Computed values

crystal; symmetry; functional; remark; formation enthalpy [eV/atom]
Co3PtN; P-4m2, No. 115; r2SCAN; not the ground state; 0.0